[r2SCAN+rVV10] RbSc5Te8 (C2/m), at 300 K: frequency at 50% cumulative lattice thermal conductivity for 100 nm grains = 55 cm⁻¹, frequency at 90% cumulative lattice thermal conductivity for 100 nm grains = 198 cm⁻¹
[r2SCAN+U] Cr2O5P (C2/c), at T = 600 K: frequency at 50% cumulative lattice thermal conductivity for 100 nm grains = 125 cm⁻¹, frequency at 90% cumulative lattice thermal conductivity for 100 nm grains = 347 cm⁻¹
[r2SCAN+rVV10] AlInSe3TeZn (P1), at T = 600 K: frequency at 50% cumulative lattice thermal conductivity for 100 nm grains = 40 cm⁻¹, frequency at 90% cumulative lattice thermal conductivity for 100 nm grains = 78 cm⁻¹
[r2SCAN] CuKNd2S4 (Cmcm), at T = 600 K: frequency at 50% cumulative lattice thermal conductivity for 100 nm grains = 47 cm⁻¹, frequency at 90% cumulative lattice thermal conductivity for 100 nm grains = 122 cm⁻¹
[r2SCAN+U] MoO5U (Pcca), at T = 600 K: frequency at 50% cumulative lattice thermal conductivity for 100 nm grains = 86 cm⁻¹, frequency at 90% cumulative lattice thermal conductivity for 100 nm grains = 485 cm⁻¹
[r2SCAN] OsTe2 (Pnnm), at 600 K: frequency at 50% cumulative lattice thermal conductivity for 100 nm grains = 95 cm⁻¹, frequency at 90% cumulative lattice thermal conductivity for 100 nm grains = 150 cm⁻¹
[r2SCAN+U] Ba3FeRu2O9 (P63/mmc), at 300 K: frequency at 50% cumulative lattice thermal conductivity for 100 nm grains = 66 cm⁻¹, frequency at 90% cumulative lattice thermal conductivity for 100 nm grains = 214 cm⁻¹
[r2SCAN+U] CoF6Sn (R-3), at T = 300 K: frequency at 50% cumulative lattice thermal conductivity for 100 nm grains = 67 cm⁻¹, frequency at 90% cumulative lattice thermal conductivity for 100 nm grains = 168 cm⁻¹
[r2SCAN] cobalt arsenide sulfide (CoAsS) (Pca21), at T = 600 K: frequency at 50% cumulative lattice thermal conductivity for 100 nm grains = 124 cm⁻¹, frequency at 90% cumulative lattice thermal conductivity for 100 nm grains = 239 cm⁻¹
[r2SCAN+rVV10] shcherbinaite (divanadium pentoxide), at T = 300 K: frequency at 50% cumulative lattice thermal conductivity for 100 nm grains = 110 cm⁻¹, frequency at 90% cumulative lattice thermal conductivity for 100 nm grains = 435 cm⁻¹
[r2SCAN+U] PrCrO3 (Pnma), at 600 K: frequency at 50% cumulative lattice thermal conductivity for 100 nm grains = 73 cm⁻¹, frequency at 90% cumulative lattice thermal conductivity for 100 nm grains = 309 cm⁻¹
[r2SCAN] AlGeRe (I4mm), at T = 300 K: frequency at 50% cumulative lattice thermal conductivity for 100 nm grains = 116 cm⁻¹, frequency at 90% cumulative lattice thermal conductivity for 100 nm grains = 180 cm⁻¹
[r2SCAN+rVV10] hexagonal germanium(II) selenide, at T = 300 K: frequency at 50% cumulative lattice thermal conductivity for 100 nm grains = 63 cm⁻¹, frequency at 90% cumulative lattice thermal conductivity for 100 nm grains = 110 cm⁻¹
[r2SCAN+U] Ni3(AsO4)2 (P-1), at 600 K: frequency at 50% cumulative lattice thermal conductivity for 100 nm grains = 95 cm⁻¹, frequency at 90% cumulative lattice thermal conductivity for 100 nm grains = 256 cm⁻¹
[r2SCAN+rVV10] Ba2Bi2Sr (Cmc21), at T = 300 K: frequency at 50% cumulative lattice thermal conductivity for 100 nm grains = 23 cm⁻¹, frequency at 90% cumulative lattice thermal conductivity for 100 nm grains = 64 cm⁻¹
[r2SCAN+rVV10] CdCsTe3Y (Cmcm), at T = 300 K: frequency at 50% cumulative lattice thermal conductivity for 100 nm grains = 37 cm⁻¹, frequency at 90% cumulative lattice thermal conductivity for 100 nm grains = 131 cm⁻¹